First-principles data

When the etch step CCl4(g) → CCl3 (on 2 Ta) + Cl (on 1 Ta), where the CCl3 is held only through its Cl, with no bond from its C to the surface (CCl4 breaking its C-Cl bond) on bare TaC(100) surface (in-plane supercell area: 1.29 nm2) is calculated with rev-vdW-DF2//r2SCAN+rVV10 (remark: not checked against measurements; a far lower form of the product probably exists), the reaction energy from the separated reactants to the product is -2.42 eV. We ran RPBE//r2SCAN+rVV10 on the etch step (*N)(*O)2Si(NH2) + HF(g) → (*N)(*O)2SiF + NH3(g) (HF replacing NH2) on amorphous Si2N2O terminated with 1.7 NH2, 3.4 OH and 3.4 NH groups per nm² (central Si with r(Si–O) = 1.63, 1.64 Å and r(Si–N) = 1.71, 1.72 Å before reaction, scissile bond 1.71 Å, A_cell = 1.18 nm²) (remark: not checked against measurements; its edge-sharing tetrahedra may be unusually reactive; one patch of a glass that a learned potential made; one site of one small amorphous model; the surface is metastable, as it has a lower form) and found that its reaction energy from separated reactants to separated products is -0.94 eV, its E(adsorbed products) − E(separated reactants) is -1.18 eV and its desorption energy E_des of the volatile product is 0.24 eV. We ran rev-vdW-DF2 on the reaction Ni(acac)2* + H* → Ni(acac)* + Hacac* on Al-terminated Ni2Al3(10-11) (Hacac: acetylacetone (enol), acac: acetylacetonate) (remark: this method puts whole depositions too far uphill) and found that its reaction energy with each species adsorbed separately is -0.67 eV. When the reaction AlH2(Cp)* → AlH(Cp)* + H* on Al-terminated NiAl(100) is calculated with r2SCAN+rVV10//rev-vdW-DF2 (remark: this method puts whole depositions too far uphill; an adsorbate's ring lies on the surface, and has nearly left its metal), the reaction energy with each species adsorbed separately is 0.02 eV. We ran r2SCAN+rVV10//rev-vdW-DF2 on the reaction chd* → cyclo[CH2CHCHCHCHCH]* + H* on Mo/Si-terminated tetragonal MoSi2(110) (chd: 1,3-cyclohexadiene) (remark: not checked against measurements) and found that its reaction energy with each species adsorbed separately is 0.45 eV. We ran r2SCAN+rVV10 on the reaction O-H* + VCl4 → O-VCl3* + HCl (first ligand exchange) on hydroxylated m-HfO2(-111), OH_t = 2.3 nm⁻² and OH_br = 2.3 nm⁻² (t = terminal, br = bridging) (1.31 nm² simulation cell) (remark: not checked against measurements; other bonds change too) and found that its reaction energy from separated reactants to separated products is -0.68 eV, its reaction energy to the adsorbed product state, referenced to the separated reactants, before desorption is -1.27 eV and its desorption energy of the gas-phase product is 0.59 eV. We ran optB88-vdW//rev-vdW-DF2 on the reaction SiHCl3* → SiHCl2* + Cl* on Ru/Si-terminated CsCl-type RuSi(110) precovered with 16.5 Ru per nm² (0.97 nm² cell) (remark: not checked against measurements; the program warned about an electronic state; an adsorbed state may be short-lived; it may split as it lands; the surface itself rearranges) and found that its reaction energy with each species adsorbed separately is -2.45 eV. When the etch step (*O)2(*SiF)SiF + F(g) → (*O)2SiF2 + *SiF• (F• breaking the Si-Si dimer bond; O inserted in two of its back bonds) on Si(100)-(2×1), with one F on each dimer atom (1.18 nm² cell) is calculated with rev-vdW-DF2//r2SCAN+rVV10 (remark: not checked against measurements), the reaction energy from the separated reactants to the product is -4.50 eV. We ran rev-vdW-DF2//r2SCAN+rVV10 on the etch step (*O)SiF3 + *Si-F → *O-*Si + SiF4(g) (SiF4 leaving, with a neighbour's F; once the site has reacted with 2 HF) on amorphous SiO2 with 4.1 F per nm² (at the Si that starts bonded to F at 1.56, F at 1.57, F at 1.57 and O at 1.60 Å, whose 1.60 Å bond breaks, 1.45 nm² cell) (remark: r2SCAN+rVV10 missed its lab check on desorption; one patch of a glass that a learned potential made; one site of one small amorphous model; the surface is metastable, as it has a lower form) and found that its energy of reaction to form the isolated products is 2.32 eV and its desorption energy E_des of the volatile product is 0.39 eV. When the reaction Hf(CH3O)(MeCp)2N* → Hf(MeCp)2N* + CH3O* on Hf/N-terminated HfN(100) is calculated with RPBE//rev-vdW-DF2 (remark: this method puts whole depositions too far uphill; an adsorbate's ring lies on the surface, and has nearly left its metal), the reaction energy with each species adsorbed separately is 0.40 eV. When the reaction HCOOH* + F* → HCOO* + HF* on the Ir(100) surface is calculated with r2SCAN+rVV10//rev-vdW-DF2 (remark: not checked against measurements), the reaction energy with each species adsorbed separately is -0.24 eV. When MeCp–SiH3 bond breaking, cyclo[C(CH3)(SiH3)CHCHCHCH]* → (MeCp)* + SiH3*, on Si-terminated HfSi (210) (lattice parameters b < c < a) is calculated with RPBE//rev-vdW-DF2 (remark: not checked against measurements), the reaction energy with each species adsorbed separately is -0.74 eV. When the step NH3* + F* → NH2* + HF* on the C54 TiSi2(131) surface terminated by Si/Ti (setting a < b < c) is calculated with optB88-vdW//rev-vdW-DF2 (remark: not checked against measurements), the reaction energy with each species adsorbed separately is 1.60 eV. When the reaction RuCl(CO)3* → Ru(CO)3* + Cl* on Al/Ru-terminated RuAl(110) is calculated with rev-vdW-DF2 (remark: this method puts whole depositions too far uphill), the reaction energy with each species adsorbed separately is 0.15 eV. We ran rev-vdW-DF2 on Rh(c-C(CHCH3)CHCHCHCH)* → Rh* + c-C(CHCH3)CHCHCHCH* on Rh(100) (remark: this method puts whole depositions too far uphill; an adsorbate's ring lies on the surface, and has nearly left its metal) and found that its reaction energy with each species adsorbed separately is -0.13 eV. When CH3OH* → CH2OH* + H* on Ru(0001) already carrying 5.9 × 10¹⁴ O adatoms/cm² (periodic surface cell of 1.02 square nanometres) is calculated with rev-vdW-DF2 (remark: not checked against measurements), the reaction energy with each species adsorbed separately is 0.49 eV. We ran r2SCAN+rVV10//rev-vdW-DF2 on the reaction Co(CO)3(NO)* → Co(CO)3* + NO* on Co/Si-terminated CoSi2(110) (remark: this method puts whole depositions too far uphill; a bond is so stretched that an adsorbate may be little more than its pieces; a ligand is bound by another atom than usual) and found that its reaction energy with each species adsorbed separately is -0.42 eV. When the etch step (*Ge)GeBr3 + Br(g) → *Ge• + GeBr4(g) (Br• breaking the last Ge-Ge back bond; once the site has reacted with 2 HBr) on dimer-reconstructed Ge(100)-(2×1) surface with each dimer atom capped by one H (in-plane supercell area: 1.28 nm2) is calculated with rev-vdW-DF2//r2SCAN+rVV10 (remark: not checked against measurements; its electronic state is in doubt; without the halogen atom's spin-orbit coupling), the reaction energy to the adsorbed products, referenced to the separated reactants, excluding desorption is -1.60 eV. When the decomposition of adsorbed WOCl4 to adsorbed WOCl3 and adsorbed Cl on silicon-terminated tetragonal WSi2(112) with 14.5 extra silicon atoms preadsorbed per square nanometer (periodic surface cell of 1.24 square nanometres) is calculated with RPBE//rev-vdW-DF2 (remark: this method puts whole depositions too far uphill; the surface itself rearranges; the layer rearranges into a lower form than its reference; the search may have missed a lower arrangement of the layer), the reaction energy with each species adsorbed separately is -1.47 eV. We ran rev-vdW-DF2//r2SCAN+rVV10 on the reaction O-AlMe(OiPr)* + H2O → O-Al(OH)(OiPr)* + CH4 (co-reactant's ligand exchange; following O-H* + AlMe2(OiPr) → O-AlMe(OiPr)* + CH4; the grafted Al is bonded to two O of the surface) on hydroxylated monoclinic ZrO2(-111), with 4.5 bridging OH per nm² (1.33 nm² cell) (remark: not checked against measurements) and found that its reaction energy from separated reactants to separated products is -1.49 eV, its reaction energy ΔE at the best site sampled, with reactants and products at infinite separation is -1.56 eV, its ΔE_rxn from separated reactants to products still adsorbed on the surface is -1.62 eV and its E_des of the gas-phase product is 0.13 eV. When H loss from AlH(CH3)2* to give Al(CH3)2* and H* on the Al-terminated (110) facet of Al3Ta already carrying 17.9 Ta adatoms per nm² (periodic surface cell of 1.4 square nanometres) is calculated with rev-vdW-DF2 (remark: this method puts whole depositions too far uphill; it may split as it lands), the reaction energy with each species adsorbed separately is -0.59 eV. When the cleavage of COOH* into CO2* and H* on Al/Cu-terminated η2-CuAl(001) (setting with b shortest and a longest) is calculated with RPBE//rev-vdW-DF2 (remark: not checked against measurements), the reaction energy with each species adsorbed separately is -0.31 eV. We ran optB88-vdW//rev-vdW-DF2 on the reaction Al(CH3)Cl* → Al(CH3)* + Cl* on Al-terminated D023-ZrAl3(110) (remark: this method puts whole depositions too far uphill) and found that its reaction energy with each species adsorbed separately is -0.01 eV. When the reaction CH3CH2CH3* → CH3CHCH3* + H* on Al/Cu-terminated θ-CuAl2(101) is calculated with r2SCAN+rVV10//rev-vdW-DF2 (remark: not checked against measurements), the reaction energy with each species adsorbed separately is -0.02 eV. When the etch step *ReF4 + *F → ReF5(g) (the Re is an adatom, and takes F from the terrace) on Re(0001) whose terrace holds 8.6 F atoms per nm² (in-plane supercell area: 1.05 nm2) is calculated with rev-vdW-DF2//r2SCAN+rVV10 (remark: not checked against measurements; the open-shell product is less sure; the reference surface relaxed to a lower form; the surface rearranged as it relaxed), the overall reaction energy to the desorbed products is 3.04 eV and the desorption energy of the volatile product is 2.96 eV. When the reaction O-H* + MgCp2 → O-Mg(C5H5)* + CpH (first ligand exchange) on anatase TiO2(001) ALD starting surface with 4.7 terminal hydroxyls (OH) per nm² (1.28 nm² simulation cell) is calculated with rev-vdW-DF2//r2SCAN+rVV10 (remark: not checked against measurements), the reaction energy from separated reactants to separated products is -0.67 eV, the overall reaction energy at the best site found, separated reactants to separated products is -1.14 eV, the reaction energy to the adsorbed product state, referenced to the separated reactants, before desorption is -1.03 eV and the desorption energy of the gas-phase product is 0.36 eV. When the ligand transfer F* + SiCl2(CH3)2 → Cl* + SiFCl(CH3)2, which hands Cl to a top Pb atom (originally bonded to 7 F) on β-PbF2(111) slab (in-plane supercell area: 1.35 nm2) is calculated with RPBE//r2SCAN+rVV10 (remark: not checked against measurements; may include a rearrangement of the surface), the reaction energy from the separated reactants to the separated products is 0.42 eV. We ran optB88-vdW//rev-vdW-DF2 on dissociation of adsorbed SiHCH3 into SiCH3* and H* on Si-terminated Mo5Si3(110) (remark: not checked against measurements) and found that its reaction energy with each species adsorbed separately is -0.31 eV. We ran HSE06-D3(BJ)//r2SCAN+rVV10 on the reaction AsH* → As* + H* (decomposition of an adsorbed fragment; the group's H moves to a surface Ge atom that is bonded to its site) bridging neighbouring atoms of two dimers in one row (Ge and Ge) on Ge/Si(001)-2×1 with its top layer made of Ge and nothing else adsorbed (computational cell spanning 2.36 nm^2) (remark: not checked against measurements) and found that its reaction energy (to the product, at the best site found) is -0.71 eV. When the decomposition step of surface-bound cyclic CH2CH2CH2CH2CHCH to cyclic CH2CH2CH2CHCHCH plus adsorbed H on Pt(111) is calculated with rev-vdW-DF2 (remark: not checked against measurements), the reaction energy with each species adsorbed separately is -0.37 eV. When SiH3CH3* ⟶ CH3* + SiH3* on Ni/Si-terminated NiSi(111) with a CH2CHCH2 areal density of 1.7 per nm² (periodic surface cell of 1.16 square nanometres) is calculated with r2SCAN+rVV10//rev-vdW-DF2 (remark: not checked against measurements), the reaction energy with each species adsorbed separately is -1.35 eV. When the reaction Si-O + HF → Si-F + H-O of one molecule with one Si-O bond in amorphous CaMgSi2O6 (mean over 3 typical bonds) is calculated with rev-vdW-DF2 on r2SCAN+rVV10 geometries (remark: the same calculation in r2SCAN+rVV10 missed its lab check on reaction energies; a learned potential made the glass; the search is unsure in glasses with a metal; many such bonds gave no path), the ΔEr with respect to the isolated gas molecule and the empty glass host (exothermic if < 0) is 0.08 eV.